Simulation summary

Task: estimate the r2SCAN+rVV10 result for C14H18Cu2N2O14 (P-1).
Answer: magnetization M 0.00 μB per atom

Q: What does r2SCAN meta-GGA give for F6H2LiPu (P2_1/c)?
A: The magnetization M is 0.50 μB per atom.

Q: What does r2SCAN+U give for KMnO4P (P-1)?
A: The magnetization M is 0.00 μB per atom.

Q: What does r2SCAN+U give for CsZnMnF6 (Imma)?
A: The magnetization M is 0.00 μB per atom.

Q: What does r2SCAN meta-GGA give for AuPt6V (P4/mmm)?
A: The magnetization M is 0.00 μB per atom.

Q: What does r2SCAN meta-GGA give for GaMnRuTa (F-43m)?
A: The magnetization M is 0.00 μB per atom.

Q: What does r2SCAN+U give for K2CuCr2O8·2H2O (P-1)?
A: The magnetization M is 0.00 μB per atom.

Task: estimate the r2SCAN meta-GGA result for AuCuMnZn (F-43m).
Answer: magnetization M 1.04 μB per atom